Calculated properties

* Pb4HgSe2Te3 in I4mm: HISS calculated band gap 0.00 eV
* SrCaCu$_2$F$_8$ in #97: DFT (PBEsol) electron effective mass 2.62 m0
* C$_4$H$_8$N$_2$O$_2$Se in #2, uniaxial [010] strain of -1.5%: rVV10 (remark: doubtful) electron effective mass 3.40 m0
* GaAlN$_2$ in #8, (100) biaxial strain, ε = +1.5%: DFT (LDA) orientationally averaged effective hole mass (harmonic average) 0.534 m0
* Ba$_2$TiSnO$_6$ in #225, (001) biaxial strain, ε = -1.5%: AM05 volume per atom 13.2 Å³ per atom
* Rh2Pt4In7Sn in Pm, +0.8% uniaxial strain along [100]: HSE12 N(E) within ~0.4 eV of E$_F$ 0.372 states/eV per atom
* CuZnGa$_2$ in #63: DFT (PBEsol) elastic-constant Debye temperature T$_D$ 249.9 K
* Ba$_2$AgAu$_4$Sb$_3$ in #115, +2.25% strain along the [110] axis, no transverse cell relaxation: DFT (r2SCAN) N(E) within ~0.2 eV of E$_F$ 0.274 states/eV per atom, strain energy E$_s$ 3.027 meV per atom, uniaxial tensile stress (negative in compression) 1.756 GPa
* Co$_2$GaGe in #225: DFT (r2SCAN) elastic-constant Debye temperature T$_D$ 362.5 K
* Ag$_2$AuSbTe$_4$ in #121: BEEF-vdW formation energy per atom -0.01 eV per atom
* Bi$_3$InS$_2$Te$_4$ in #160: PET-OMat-S+D3(BJ) (machine-learned potential) formation energy per atom -0.32 eV per atom
* TiGe in #194: DFT (PBEsol) N(E) within ~0.2 eV of E$_F$ 0.282 states/eV per atom, average v$_F$ 3.327 10⁵ m/s
* BaAl$_2$ZrO$_6$ in #155, constrained to the BaAl$_2$TiO$_6$ lattice: MS1 orientationally averaged effective hole mass (harmonic average) 0.979 m0
* BaTiS4 in C2/c, +2% biaxial strain in the (100) plane: DFT (LDA) calculated band gap 1.20 eV
* Pd7Tl in Fm-3m: r²SCAN+D3(BJ) N(E) within ~0.2 eV of E$_F$ 1.319 states/eV per atom
* Cu$_2$Ga$_2$SSe$_3$ in #1: hybrid DFT (HSE06) calculated band gap 1.53 eV [expt.: CuGaS0.5Se1.5 (alloy, I-42d): optical gap = 1.67 eV (absorption)]
* MoS$_3$ (molybdenum trisulfide) in #62, (001) biaxial strain, ε = -1.2%: B3LYP calculated band gap 1.86 eV
* Pb$_3$CdTe$_4$ in #166: PET-OMAD-S (machine-learned potential) formation energy per atom -0.34 eV per atom
* CaC$_2$ (calcium carbide) in #139, (001) biaxial strain, ε = +4.5%: mBJ electron effective mass 0.52 m0
* NpCr$_2$Ge$_2$ in #139: DFT (PBEsol) formation energy per atom 0.03 eV per atom
* WSi$_4$C$_5$ in #160: PET-OMAD-S (machine-learned potential) formation energy per atom -0.03 eV per atom
* AgC4N3 in Ima2, +0.8% biaxial strain in the (010) plane: rev-vdW-DF2 (remark: doubtful) electron effective mass 4.20 m0
* TaMo$_2$Se$_6$ in #8: OFR2 N(E) within ~0.2 eV of E$_F$ 0.387 states/eV per atom
* MnNi$_5$Ga$_2$ in #139: DFT (PBEsol) (remark: not the ground state) N(E) within ~0.2 eV of E$_F$ 0.689 states/eV per atom, spin polarization around the Fermi energy -23.41 %, maximum site-projected spin moment 3.405 μB, magnetocrystalline anisotropy energy (MAE, easy axis positive) 0.024 meV per atom, MAE per unit volume (positive for easy-axis anisotropy) 0.335 MJ/m³, orbital magnetic moment μ$_L$ of the most magnetic species 0.015 μB